Within r2SCAN, trigonal Hf₂N₂S (space group P3̄m1) (evaluated at temperature T = 300 K) is found to have a lattice thermal conductivity of 14 W/(m K), an isotopically pure lattice thermal conductivity of 14 W/(m K), a lattice thermal conductivity in 100 nm grains of 8.5 W/(m K), a lattice thermal diffusivity of 6.1 mm²/s, an isochoric heat capacity of 2.28 MJ/(m³ K) and a heat capacity weighted anharmonic linewidth percent of frequency of 1.0.

Within r²SCAN+rVV10, orthorhombic CdTmCsTe₃ (space group Cmcm) (evaluated at temperature T = 300 K) is found to have a lattice thermal conductivity (a) of 1.6 W/(m K), a lattice thermal conductivity (b) of 0.47 W/(m K) and a lattice thermal conductivity (c) of 1.2 W/(m K).

CaPdP2O7 (space group Imma) (at 600 K) was studied in r2SCAN, where its lattice thermal conductivity within one 100 nm grain (a) equals 1.9 W/(m K), its lattice thermal conductivity within one 100 nm grain (b) equals 1.7 W/(m K) and its lattice thermal conductivity within one 100 nm grain (c) equals 1.9 W/(m K).

Within HSE06 with spin–orbit coupling, electrons in Sr2CaMgSe4 (space group P2/m) is found to have a highest power factor over relaxation time (300 K) of 8.9 ×10¹⁰ W/(m K² s), a highest power factor over relaxation time (600 K) of 30 ×10¹⁰ W/(m K² s) and a highest power factor over relaxation time (900 K) of 56 ×10¹⁰ W/(m K² s).

Within r²SCAN+rVV10, orthorhombic AgSbS₂ (silver antimony disulfide) (space group Pnma) (evaluated at temperature T = 300 K) is found to have a cubic forces at classical thermal displacements percent of harmonic of 22, a four phonon percent of heat carrying phonons scattering of 21 and a tunnelling percent of conductivity of 27.

Within r2SCAN, rhombohedral InZnPS (space group R3m) (evaluated at temperature T = 300 K) is found to have a lattice thermal conductivity within one 100 nm grain (a) of 5.7 W/(m K), a lattice thermal conductivity within one 100 nm grain (b) of 5.7 W/(m K) and a lattice thermal conductivity within one 100 nm grain (c) of 5.0 W/(m K).

tetragonal Pr₄Na₅Ge₄O₁₆F (space group I4̄) was studied in r2SCAN, where its rms displacement along one axis at 298 K (Na) equals 0.141 Å, its rms displacement along one axis at 298 K (Pr) equals 0.074 Å, its rms displacement along one axis at 298 K (Ge) equals 0.074 Å, its rms displacement along one axis at 298 K (O) equals 0.102 Å and its rms displacement along one axis at 298 K (F) equals 0.116 Å.

Within r²SCAN+rVV10 and r²SCAN, hexagonal Al₂Bi₂Ag₂S₃Cl₈ (space group P6̄2c) is found to have an elastic constant (C11) of 44.8 GPa, an elastic constant (C12) of 30.4 GPa, an elastic constant (C13) of 9.5 GPa, an elastic constant (C33) of 39.0 GPa and an elastic constant (C44) of 7.2 GPa.